| formula | space group | system | theory | remark | result |
|---|---|---|---|---|---|
| 4H polytype of SiC (P6₃mc) in which tellurium occupies 0.781% of the silicon sites (3.8×10²⁰ dopants per cm³) | - | periodic array of neutral dopants, site beside 4 C (hexagonal), at the undoped r2SCAN lattice, a competing form, moved to the site beside 4 C (quasi-cubic), site symmetry m | r2SCAN | not checked against measurements | energy relative to the preferred form with site symmetry 3m -0.02 eV; mean nearest-neighbor distance of Te 2.136 Å; shortest nearest-neighbor distance of Te 2.108 Å; longest nearest-neighbor distance of Te 2.222 Å; displacement of Te from the lattice site 0.36 Å |
| monoclinic hafnium oxide | P2₁/c | Si_Hf-Nᵢ complex, charge +1, C1 symmetry, local vibrational mode: the 3rd highest of 4, mainly a stretch of O-Si | r2SCAN | - | share of the mode's kinetic energy (on an O 1.64 Å from the defect's Si) 0.48; share of the mode's kinetic energy (on the defect's Si) 0.18; share of the mode's kinetic energy (on an O 1.62 Å from the defect's Si) 0.17; share of the mode's kinetic energy (on an O 1.42 Å from the defect's N) 0.03; share of the mode's kinetic energy (on an O 1.65 Å from the defect's Si) 0.03; share of the mode's kinetic energy (on the defect's N) 0.03 |
| reaction Ni(acac)2* → Ni(CH3C(O)CC(CH3)O)(acac)* + H* on Al/Ni-terminated NiAl(110) precovered with 7.3 CH3 per nm² | - | 1.64 nm² cell, acac: acetylacetonate | harmonic transition-state theory on RPBE//rev-vdW-DF2 | may be too fast, as any rise to the separated fragments isn't counted; the reactant is unbound in this method, so this means little | log10 of the forward rate constant in s⁻¹ (200 °C) -27.2; log10 of the forward rate constant in s⁻¹ (300 °C) -20.5; log10 of the forward rate constant in s⁻¹ (400 °C) -15.8 |
| amorphous InGaZnO4 | - | O atom (bonded to 2 Ga and 1 Zn; 3.28 Å from the defect) at an O vacancy holding one H (charge -1; as H on metal; the missing O was bonded to 1 Ga and 2 Zn; nearest metals Ga at 1.8 Å, Zn at 2.1 Å, In at 2.5 Å, Zn at 3.0 Å and Zn at 3.4 Å) | HSE06 on r2SCAN geometries | such values missed their lab check; a learned potential made the glass; metals trap two of the electrons, and in HSE06 such forms are almost never as stable as charge +1; includes a lasting rearrangement of the glass | quadrupole coupling C_Q of ¹⁷O 4.93 MHz |
| diamond cubic Si | Fd-3m | In on Si's site, charge -1 | r2SCAN | - | displacement of In from the lattice site 0.00 Å |
| Ge-substituted NiSi₂(111) (Si-terminated, one Si → Ge, site depth 3.0 Å) | - | - | RPBE on rescaled rev-vdW-DF2 geometries | the same calculation in rev-vdW-DF2 missed its lab check on pure metals | substitution energy (Ge taken from solid Ge, Si returned to solid Si) 0.46 eV; segregation energy (from the like site 4.6 Å deep, negative if this site is favored) 0.01 eV |
| amorphous oxide of In and Ga in the atomic ratio 2:1 | - | In atom (bonded to 5 O at 2.04 to 2.24 Å), melt-quench model no. 1, without defects | r2SCAN with semicore states | such values missed their lab check, which had only other elements; a learned potential made the glass | quadrupole coupling C_Q of ¹¹⁵In 234 MHz |
| α-quartz silica | - | point defect Va_O, charge -1, spin 1/2, about C1 symmetry, nucleus: O with 2 Si at 1.61 to 1.63 Å, 4.23 Å from the atom with the most spin | HSE06 | a lower, rearranged state exists | isotropic ¹⁷O hyperfine coupling a -5.24 MHz; axial ¹⁷O hyperfine coupling b (A∥ = a + 2b) -0.82 MHz; quadrupole coupling eQVzz/h of ¹⁷O -5.23 MHz; field-gradient asymmetry η 0.24; net spin on the atom (in its Voronoi cell) 0.005 electrons; net s spin on the atom (in its PAW sphere) 0.001 electrons |
| β-Si3N4 | P63/m | As on N's site, 6h N site, charge +2, As relaxed off the site, like an interstitial beside a vacancy, no free-carrier scattering, 1e20 defects/cm³, averaged over directions | r2SCAN + T-matrix and Boltzmann transport | this method missed its lab check on dopants that give free carriers; this method makes the pure crystal's conductivity far too high | lattice thermal conductivity at 300 K (with only the defect's mass change) 99.6 W/(m K) |
| isolated slab with 4 metal-atom layers built from bulk P42/nmc ZrO₂ in the (110) orientation | - | 3.6 x 3.6 x 5.2 Å reference cell for hkl, uncovered surfaces, symmetry kept fixed | one-shot HSE06 on r2SCAN+rVV10 orbitals and geometries | not checked against measurements; keeps its phase only while its symmetry is held | surface energy (mean of both faces) 2.01 J/m²; energy relative to the bulk monoclinic (P21/c) phase 924.7 meV per cation |
| rhodium (Rh) | - | point defect W_Rh | r2SCAN | the same calculation in PBEsol missed its lab check | relaxation volume 1.9 Å³; slope of the formation energy with tensile biaxial strain in the (111) plane -49 meV/%; slope of the formation energy with tensile strain under uniaxial stress along [100] -13 meV/% |
| an O vacancy near the interface of orthorhombic Hf0.5Zr0.5O2(100) on amorphous SiO2 | - | 1.8 Å into the orthorhombic Hf0.5Zr0.5O2 from interface 1, total charge 0, reaction: the O vacancy + H2 → 2 H on its cations | HSE06 | one path at one site in one model; an end point may not be fully relaxed; more than one step, with one saddle converged; the path dips below its end; not checked against measurements | reverse barrier 1.59 eV |